hexagonal Ti3SiC2 in P63/mmc, Ir_Ti center, most stable of the symmetry-inequivalent sites; r²SCAN (remark: not checked against measurements); heat of solution of iridium (references: bulk Ir and bulk Ti) 2.24 eV
the product complex of the gas-phase protolysis Al(N(CH3)2)3 + PH3 → Al(N(CH3)2)2(PH2) + HN(CH3)2, singlet; ωB97X-D3(BJ); Al-N bond length (bond that breaks during the reaction) 2.05 Å; Al-N MBO (bond broken on reaction) 0.54; H-P bond length (bond that breaks during the reaction) 3.24 Å; H-P MBO (bond broken on reaction) 0.00; Al-P internuclear distance for the bond formed in going from reactants to products 2.35 Å; Mayer bond index of the Al-P bond that the reaction creates 1.07
gaseous Ti(OMe)4(NHMe2), name: (dimethylamine)tetramethoxotitanium; G0W0@ωB97X-D3(BJ)//ωB97X-D3(BJ) (remark: not checked against measurements); binding energy of the occupied level numbered 19 from the HOMO, degenerate sets counted once 21.2 eV; binding energy of the occupied level numbered 20 from the HOMO, degenerate sets counted once 21.4 eV; binding energy of the occupied level numbered 21 from the HOMO, degenerate sets counted once 23.2 eV; binding energy of the occupied level numbered 22 from the HOMO, degenerate sets counted once 28.7 eV; binding energy of the occupied level numbered 23 from the HOMO, degenerate sets counted once 29.4 eV
amorphous multicomponent oxide with In, Ga and Zn cations in a mole ratio of 1:3:2, O atom (bonded to 1 In, 1 Ga and 1 Zn at 1.84 to 2.12 Å), pristine structure from quench run 8; r²SCAN (remark: such values missed their lab check; a learned potential made the glass); oxygen-17 quadrupolar coupling C_Q 3.79 MHz; η_Q 0.70